First-principles data

crystal & symmetry & theory & calculated band gap [eV] & experiment \\
\hline
tetragonal Ge1 S2 & I-42d & DD-r2SCANH & 4.10 & Ge1 S2 (amorphous): optical gap = 3.2 eV (298 K, approximate) \\